{"formula": "CH3 adsorbed on Al-terminated θ-CuAl2(001) precovered with 3.8 (Cp) per nm²", "case": "slab area 1.83 × 10⁻¹⁴ cm² per cell", "xc": "rev-vdW-DF2", "remark": "this method missed its lab check on clean surfaces; the surface itself rearranges; the search may have missed a lower arrangement of the layer; the clean surface's cell may differ in width", "change in adsorption energy from the clean surface (positive if weaker) [eV]": 0.56}
{"formula": "HCOOH(ad) on a Mo(110) slab preloaded with 2.3 acac ligands per nm²", "case": "1.75 nm² cell, acac: acetylacetonate", "xc": "optB88-vdW//rev-vdW-DF2", "remark": "the same calculation in rev-vdW-DF2 missed its lab check on clean surfaces; the layer has a lower arrangement that the search missed; the clean surface's cell may differ in width", "change in adsorption energy from the clean surface (positive if weaker) [eV]": 0.49}
{"formula": "Ni(iPr-amd)2 adsorbed on Ni/Si-terminated NiSi(111) precovered with 2.6 H per nm²", "case": "1.54 nm² cell, iPr-amd: N,N'-diisopropylacetamidinate", "xc": "optB88-vdW//rev-vdW-DF2", "remark": "the same calculation in rev-vdW-DF2 missed its lab check on clean surfaces; the layer rearranges into a higher form than its reference, and a lower one may exist; it binds differently on the clean surface", "change in adsorption energy from the clean surface (positive if weaker) [eV]": 0.02}
{"formula": "I adatom on Rh(111) at an initial EtCp coverage of 1.9 nm⁻²", "case": "slab area 1.57 × 10⁻¹⁴ cm² per cell", "xc": "optB88-vdW//rev-vdW-DF2", "remark": "the same calculation in rev-vdW-DF2 missed its lab check on clean surfaces; the clean surface's cell may differ in width", "change in adsorption energy from the clean surface (positive if weaker) [eV]": 0.07}
{"formula": "adsorbed SiHCl3 on a CoSi(100) surface terminated by cobalt and silicon and already carrying 2.6 acetylacetonate ligands per square nanometer", "case": "1.56 nm² cell, acac: acetylacetonate", "xc": "RPBE//rev-vdW-DF2", "remark": "the same calculation in rev-vdW-DF2 missed its lab check on clean surfaces; a pose with a barely broken bond is lower; an adsorbed state may be short-lived; it may split as it lands; the clean surface's cell may differ in width; it binds differently on the clean surface", "change in adsorption energy from the clean surface (positive if weaker) [eV]": 0.19}
{"formula": "AlH(CH3) adsorbed on Al-terminated RuAl(100) precovered with 2.5 Me-amd per nm²", "case": "1.61 nm² cell, Me-amd: N,N'-dimethylacetamidinate", "xc": "rev-vdW-DF2", "remark": "this method missed its lab check on clean surfaces; the clean surface's cell may differ in width", "change in adsorption energy from the clean surface (positive if weaker) [eV]": -0.12}
{"formula": "Si3H8 adsorbed on a silicon-terminated C54 TiSi2(111) surface already carrying 4.4 CH3CH(CH3)O per square nanometer", "case": "slab area 1.36 × 10⁻¹⁴ cm² per cell", "xc": "r2SCAN+rVV10//rev-vdW-DF2", "remark": "the same calculation in rev-vdW-DF2 missed its lab check on clean surfaces; the surface itself rearranges; the layer rearranges into a lower form than its reference; an adsorbed state may be short-lived; it may split as it lands; the search may have missed a lower arrangement of the layer; it binds differently on the clean surface", "change in adsorption energy from the clean surface (positive if weaker) [eV]": 0.51}
{"formula": "CH2(ad) on a Ru(0001) slab preloaded with 2.5 acac ligands per nm²", "case": "1.59 nm² cell, acac: acetylacetonate", "xc": "RPBE//rev-vdW-DF2", "remark": "the same calculation in rev-vdW-DF2 missed its lab check on clean surfaces; the clean surface's cell may differ in width", "change in adsorption energy from the clean surface (positive if weaker) [eV]": 0.54}
{"formula": "TaI5* on Si-terminated TaSi2(10-12) precovered by CH3* at 6.5 nm⁻²", "case": "slab area 1.53 × 10⁻¹⁴ cm² per cell", "xc": "r2SCAN+rVV10//rev-vdW-DF2", "remark": "the same calculation in rev-vdW-DF2 missed its lab check on clean surfaces; the surface itself rearranges; an adsorbed state may be short-lived; the clean surface was searched harder than the layer; it binds differently on the clean surface", "change in adsorption energy from the clean surface (positive if weaker) [eV]": 1.78}
{"formula": "SiHCl3 on silicon-terminated tetragonal MoSi2(112) with a pre-existing (CH3)3CN coverage of 2.4 per nm²", "case": "slab area 1.65 × 10⁻¹⁴ cm² per cell", "xc": "optB88-vdW//rev-vdW-DF2", "remark": "the same calculation in rev-vdW-DF2 missed its lab check on clean surfaces; the clean surface's cell may differ in width", "change in adsorption energy from the clean surface (positive if weaker) [eV]": -0.01}
{"formula": "SiH2I2 adsorbed on Si-terminated PtSi(011) (axes b < a < c) precovered with 4.4 PF3 per nm²", "case": "slab area 1.58 × 10⁻¹⁴ cm² per cell", "xc": "rev-vdW-DF2", "remark": "this method missed its lab check on clean surfaces; the layer has a lower arrangement that the search missed; the search may have missed a lower arrangement of the layer; it binds differently on the clean surface", "change in adsorption energy from the clean surface (positive if weaker) [eV]": 0.07}
{"formula": "H_ad on Cp/Ir(111) with a Cp surface density of 1.2 nm⁻²", "case": "slab area 1.61 × 10⁻¹⁴ cm² per cell", "xc": "optB88-vdW//rev-vdW-DF2", "remark": "the same calculation in rev-vdW-DF2 missed its lab check on clean surfaces; the clean surface's cell may differ in width", "change in adsorption energy from the clean surface (positive if weaker) [eV]": 0.02}
{"formula": "SiH2I adsorbed on Si-terminated NbSi2(10-12) precovered with 5.2 I per nm²", "case": "1.53 nm² cell", "xc": "optB88-vdW//rev-vdW-DF2", "remark": "the same calculation in rev-vdW-DF2 missed its lab check on clean surfaces; the surface itself rearranges; an adsorbed state may be short-lived; a bond is so stretched that an adsorbate may be little more than its pieces; the clean surface was searched harder than the layer", "change in adsorption energy from the clean surface (positive if weaker) [eV]": 0.37}
{"formula": "Al(C2H5)3 adsorbed at Al/Ni-terminated NiAl(110) with 1.2 nm⁻² of pre-adsorbed iPr-amd", "case": "1.64 nm² cell, iPr-amd: N,N'-diisopropylacetamidinate", "xc": "rev-vdW-DF2", "remark": "this method missed its lab check on clean surfaces; the layer rearranges into a higher form than its reference, and a lower one may exist; the clean surface's cell may differ in width", "change in adsorption energy from the clean surface (positive if weaker) [eV]": 0.49}
{"formula": "adsorbed C6H6 on the mixed Ru/Si-terminated (110) surface of CsCl-type RuSi with a precoverage of 14.4 Si atoms per nm²", "case": "slab area 0.97 × 10⁻¹⁴ cm² per cell", "xc": "RPBE//rev-vdW-DF2", "remark": "the same calculation in rev-vdW-DF2 missed its lab check on clean surfaces; it binds differently on the clean surface", "change in adsorption energy from the clean surface (positive if weaker) [eV]": -0.43}
{"formula": "MoCl4/Si-terminated Mo3Si(110) with an Cl precoverage of 7.4 nm⁻²", "case": "slab area 1.35 × 10⁻¹⁴ cm² per cell", "xc": "RPBE//rev-vdW-DF2", "remark": "the same calculation in rev-vdW-DF2 missed its lab check on clean surfaces; the layer rearranges into a higher form than its reference, and a lower one may exist; it may split as it lands", "change in adsorption energy from the clean surface (positive if weaker) [eV]": 3.67}